- amorphous oxide with a metal composition of In:Ga:Zn = 10:1:1, Zn atom (bonded to 4 O; 2.75 Å from the defect) at interstitial H (charge -1; as H on metal; nearest metals In at 1.8 Å, Zn at 2.7 Å, In at 2.9 Å, In at 3.3 Å and Ga at 3.3 Å): HSE06 on r2SCAN geometries (remark: such values missed their lab check; a learned potential made the glass; the structure isn't a minimum in HSE06; usually not the lowest form at this charge) ⁶⁷Zn NMR quadrupolar coupling parameter C_Q 30.2 MHz
- ferroelectric orthorhombic hafnia, defect pair of Hf-site Al and Hf-site Ta, charge +1, spin 1/2, about C1 symmetry, nucleus: O with 3 Hf at 2.02 to 2.22 Å, 2.68 Å from the atom with the most spin: DD-PBE0 on HSE06 geometries (remark: the electron may be partly the host's own) ¹⁷O isotropic hyperfine coupling constant -10.3 MHz, ¹⁷O anisotropic hfi parameter (A∥ − a)/2 -9.63 MHz, ¹⁷O NQCC 1.87 MHz, Voronoi spin population of the atom 0.054 electrons
- clean (001) face of TiSi2 in the C54 structure, S atom (bonded to C, and to Si and Ti of the surface) of intact adsorbed COS, θ = 0.64 nm⁻²: r2SCAN ΔSCF on r2SCAN+rVV10 geometries (remark: its lab check passed, but had no case like this; the thin slab distorts; the surface is metastable, as it has a lower form; partly dissociated, with a bond stretched by over 18%) S 2p3/2 binding energy (referenced to the Fermi level, calibrated to one measured line) 162.22 eV
- tetragonal (P42/nmc) Hf0.5Zr0.5O2 with Sc on 6.25% of the cation sites and P on 6.25% of the cation sites, stress-free, one quasi-random Hf14Zr14Sc2P2O64 cell: r2SCAN+rVV10 (remark: not checked against measurements; the tetragonal cell is distorted, and is tetragonal only on average; the cell is held, and may deform if free) average high-frequency dielectric constant ε∞ 4.75
- β-silicon nitride, defect pair of N-site O and a Si antisite on the N site, net charge -1, electron spin 1/2, host N sites with 3 bonds to Si averaging 1.74 Å and 3 averaging 1.74 Å, symmetry close to C1: DD-PBE0 on HSE06 geometries total spin population on the N atoms 0.20 electrons, total spin population on the O atoms 0.07 electrons, total spin population on the Si atoms 0.73 electrons
- Sb_S in free-standing monolayer GaS: HSE06 (remark: such values missed their lab check) E(+1/0) - E_VBM 0.36 eV, E_CBM - E(+1/0) 2.88 eV, (+1/0) charge transition level relative to the vacuum level -6.41 eV, E(0/-1) - E_VBM 1.26 eV, E_CBM - E(0/-1) 1.97 eV, (0/-1) charge transition level relative to the vacuum level -5.51 eV
- H diffusion along the symmetrical [1-10] tilt boundary (Σ = 3, (112) boundary plane) in face-centred cubic Cu: PBEsol (remark: the same calculation in r2SCAN missed its lab check) solute segregation energy from the preferred site in bulk copper (negative for binding) -0.07 eV
- ordered Hf0.5Zr0.5O2 (#2), Hf-site Co, alloy with an ordered atomic arrangement: HSE06 (remark: a further charge may be stable; this method missed its lab check) lowest stable net charge -2 e